DFT results

## amorphous SiO2 with a surface OH density of 4.1 nm⁻², band of the Si-O stretch of OH bonded to Si (mixed with the motion of the slab's own bonds; the lower in wavenumber of 2 such; one mode per cell) at the reacting site before the step O-H* + O-HfI3* → (O)2HfI2* + HI (earlier: HfI4 binds at O-H and loses I as HI), A_cell = 1.5 nm²
DFT-PBEsol results
remark: such values missed their lab check in r2SCAN+rVV10; one small patch, and a learned potential made the glass
harmonic wavenumber: 965 cm-1